Computed values

DFT (r2SCAN) predicts that a Ga atom (neighbours O at 1.84, 1.89 and 1.89 Å; nearest metal Zn at 2.95 Å; 1.84 Å from the defect) with the most spin in its sphere at an O vacancy (charge +1; the missing O was bonded to 1 Ga and 2 Zn; nearest metals Ga at 1.8 Å, Zn at 2.1 Å, Zn at 2.1 Å, Zn at 3.2 Å and Zn at 3.5 Å) in amorphous InGaZnO4 (cooled at 3 K/ps) (remark: a learned potential made the glass; this form is never the stable one in HSE06) has a s-channel spin population in the atom's projector augmented-wave sphere of 0.115 electrons, a n_p↑ − n_p↓ within the atomic PAW sphere of 0.120 electrons and an atomic d spin population ρ_d within the PAW radius of 0.001 electrons.
HSE06 on r2SCAN geometries predicts that a Zn atom (neighbours O at 1.92, 1.96, 1.97 and 1.99 Å; H at 1.77 Å; nearest metal Ga at 2.91 Å; 1.77 Å from the defect) at an O vacancy holding two H (charge +1; as two H on metals; the missing O was bonded to 2 Ga and 2 Zn; nearest metals Ga at 2.2 Å, Zn at 2.4 Å, Ga at 2.4 Å, Zn at 2.6 Å and Ga at 3.6 Å) in amorphous Ga-Zn-O with Ga:Zn = 2:1 (remark: a learned potential made the glass; this form is never the stable one in HSE06) has a s-channel spin population in the atom's projector augmented-wave sphere of -0.008 electrons, a n_p↑ − n_p↓ within the atomic PAW sphere of 0.004 electrons and an atomic d spin population ρ_d within the PAW radius of 0.060 electrons.
DFT (r2SCAN) predicts that an O atom (neighbours Ga at 1.83 Å (which has 4 O), Ga at 1.87 Å (5 O), Ga at 2.21 Å (5 O); 2.31 Å from the defect) at interstitial H (charge 0; as unbonded H; nearest metals Ga at 2.4 Å, Ga at 2.4 Å, Ga at 2.5 Å, Ga at 2.7 Å and Ga at 3.0 Å) in amorphous Ga2O3 (remark: a learned potential made the glass; this form is never the stable one in HSE06) has a s-channel spin population in the atom's projector augmented-wave sphere of 0.004 electrons and a n_p↑ − n_p↓ within the atomic PAW sphere of 0.057 electrons.
HSE06 on r2SCAN geometries predicts that a Zn atom (neighbours O at 1.91, 1.97, 2.00 and 2.31 Å; nearest metal Ga at 2.82 Å; 2.06 Å from the defect) at an O vacancy (charge +1; the missing O was bonded to 2 Ga and 1 Zn; nearest metals Ga at 1.8 Å, Ga at 1.8 Å, Zn at 2.1 Å, Ga at 2.9 Å and Zn at 3.5 Å) in a-In–Ga–Zn–O with cation ratio In:Ga:Zn = 1:3:2 (remark: a learned potential made the glass; this form is never the stable one in HSE06) has a s-channel spin population in the atom's projector augmented-wave sphere of -0.001 electrons, a n_p↑ − n_p↓ within the atomic PAW sphere of 0.011 electrons and an atomic d spin population ρ_d within the PAW radius of 0.012 electrons.